PBEsol ΔSCF on r²SCAN+rVV10 geometries run on HfO2 (amorphous, 6.7 surface OH per nm²), surface Hf atom (bonded to 6 O, and to Br of the adsorbate; 3.1 Å below the adsorbate-free surface's top heavy atom) beside reacted SiBr4 (split into Br3Si (on O) and Br (on Hf)), coverage 0.84 × 10¹⁴ cm⁻² (remark: its lab check passed, but had no case like this; one small patch, and a learned potential made the glass; its calibration, in a metal, may not carry over; other products may be lower; less sure for a transition metal in a compound) finished: Hf 4f7/2 core ionization energy (relative to the vacuum level of the surface with no adsorbate, calibrated using one experimental peak) = 20.68 eV